| crystal | symmetry | case | functional | remark | substitution energy E_sub [eV] |
|---|---|---|---|---|---|
| Y2Ru3CoSi4 | P-4m2, no. 115 | Fe_{Co} defect, 1 in 4 | BEEF-vdW | - | 0.38 |
| TiMoS2Te2 | P-6m2 | In substituting for Mo, 1 in 4 | r2SCAN+rVV10 | - | 2.86 |
| delafossite CuInO2 | R-3m | Au substituting for Cu, 1 in 7 | BEEF-vdW | - | 0.66 |
| InGa5P3As3 | P3m1 | Zn substituting for In, 1 in 4 | DFT (r2SCAN) | - | -0.04 |
| Au3In3BiSb2 | P3m1 | Hg substituting for Au (next to 4 In and 4 Sb), 1 in 12 | r2SCAN+SOC | doubtful: it includes the strain energy of another functional's geometry | 0.64 |
| stannite-type silver zinc tin sulfide | - | Mn_{Ag} defect, 1 in 8 | hybrid DFT (HSE06) | doubtful: it includes the strain energy of another functional's geometry | -0.62 |
| Ruddlesden-Popper Sr3Mn2O7 | - | Re_{Mn} defect, 1 in 8 | DFT (r2SCAN) | not the ground state; doubtful | 0.02 |
| n = 2 Ruddlesden–Popper Sr3Ti2O7 | - | Ag_{Ti} defect, 1 in 8 | PET-OMat-S (machine-learned potential) | - | 10.85 |
| 1T-niobium diselenide | - | Ni_{Nb} defect, 1 in 9 | r2SCAN+rVV10 | - | 2.40 |
| CuBSe2 | C2/m | As substituting for Se (4-fold site), 1 in 16 | PET-OMAD-S (machine-learned potential) | - | 0.90 |
| monoclinic scandium oxide | - | Cu_{Sc} defect (site 2 of 3), 1 in 12 | DFT-PBEsol | - | 8.34 |
| Y3Ni8Ag | R3m, no. 160 | Sc_{Y} defect (next to 12 Ni and 4 Y), 1 in 9 | DFT (r2SCAN) | - | -0.31 |
| Ba5Nb4O15 | P-3m1 | Ca substituting for Nb (3-fold site), 1 in 4 | WC | doubtful: it includes the strain energy of another functional's geometry | 6.92 |
| ordered Cd0.5Zn0.5O | Cm, no. 8 | Sn_{Cd} defect (site 4 of 4), 1 in 8 | PET-OMAD-S (machine-learned potential) | - | -0.39 |
| YPd4Zn8 | C2/m, no. 12 | Cd_{Zn} defect (12-fold site), 1 in 16 | PET-OMat-S (machine-learned potential) | - | 0.44 |
| Ga3AlN3As | Pm, no. 6 | Sn_{Ga} defect (site 4 of 6), 1 in 12 | DFT-PBEsol | - | 0.95 |
| cubic cadmium sulfide | F-43m, no. 216 | Ge_{S} defect, 1 in 16 | hybrid DFT (HSE06) | doubtful: it includes the strain energy of another functional's geometry | 4.32 |
| LuVO4 (lutetium orthovanadate) | C2/c, no. 15 | Bi_{V} defect, 1 in 4 | hybrid DFT (HSE06) | doubtful: it includes the strain energy of another functional's geometry | 6.99 |
| normal spinel nickel aluminate | - | Zn_{Al} defect, 1 in 16 | DFT (r2SCAN) | doubtful: the cells may be in different spin or electronic states, so their differences needn't come from the stated change | 0.92 |
| Sr2Pd3 | C2/c, no. 15 | Ca_{Sr} defect, 1 in 12 | rev-vdW-DF2 | doubtful: it includes the strain energy of another functional's geometry | -0.09 |
| KLaTi2O6 | C2/m | S substituting for O (4-fold site), 1 in 18 | hybrid DFT (HSE06) | - | 2.80 |
| TaMoS3Te | P2/m | Sb substituting for Mo, 1 in 4 | PET-MAD-S 1.6 (machine-learned potential) | doubtful: it includes the strain energy of another functional's geometry | 3.48 |
| Pt2Si | P31m | Ta substituting for Pt (4-fold site), 1 in 18 | DFT-PBEsol | - | 1.66 |
| CuMnZrS4 | Imma, no. 74 | N_{S} defect (next to 1 Cu, 1 Mn and 2 Zr), 1 in 16 | MACE-MPA-0 (machine-learned potential) | - | 1.06 |